O$_{6}$Si$_{2}$Ti (C2) / DFT-PBE (remark: doubtful) / conduction-band effective mass 5.52 m_0
HfRuSi (F$\bar{4}$3m) / SevenNet-l3i5 (machine-learned potential) / mean atomic volume 18.2 Å^3/atom